Simulation summary

1. Cu2GeS3 [C222_1]: the Wannier-Mott model (on r2SCAN's masses and permittivity) radius of the exciton by the Wannier-Mott model 53.6 Å, binding energy of the exciton by the Wannier-Mott model 0.013 eV